Crystal, Symmetry, Case, Method, Result
Mo2Ru3Co3, "Amm2, No. 38", "neutral Mo vacancy (VMo) (site 1 of 2), 32-atom cell", DFT-r2SCAN, average nearest-neighbor outward relaxation at the defect site -0.033 angstrom; greatest distance moved by any host atom 0.106 angstrom
Nb5V, "C2/m, No. 12", "(110) facet, 12.2 Å film", DFT-r2SCAN, E_vac − EF 3.57 eV
NaAgZnCdIn2S6, "Pm, No. 6", -, DFT-r2SCAN, me* 0.19 m_0
La2Zr3Zn2, "R3m, No. 160", "(11-20) facet, 7.6 Å film", DFT-PBEsol, E_vac − EF 3.38 eV